Calculated properties

orthorhombic ordered K2LiAl0.5Ga0.5P2 [I222] by HSE06 hybrid DFT (remark: doubtful: it includes the strain energy of another functional's geometry) → energy of mixing from K2LiAlP2 and K2LiGaP2 in the Ibam structure 0.603 meV/atom